Calculated properties

| Crystal | Symmetry | Case | Theory | Remark | Result |
|---|---|---|---|---|---|
| Ca2LaSbO6 | Pc | - | DFT-r2SCAN | - | RI for light linearly polarised in the direction θ = 11° (from z), φ = 180° (from x) 1.934; refractive index n_b (E ∥ b) 1.956; RI for light linearly polarised in the direction θ = 79° (from z), φ = 0° (from x) 1.962 |
| SrPd3O4 | Pm-3n | - | DFT-r2SCAN | - | rms atomic displacement of strontium per Cartesian direction at 0 K 0.036 Å; rms atomic displacement of palladium per Cartesian direction at 0 K 0.032 Å; rms atomic displacement of oxygen per Cartesian direction at 0 K 0.052 Å |
| Ba3SrRhO6 | R-3c | 600 K | DFT-r2SCAN | - | cutoff frequency for 50% of the phonon heat transport in 100 nm grains 63 cm-1; cutoff frequency for 90% of the phonon heat transport in 100 nm grains 199 cm-1 |
| CuScSe2 | C2/m | - | DFT-r2SCAN | without LO-TO splitting | ω_max(Γ) 268 cm-1 |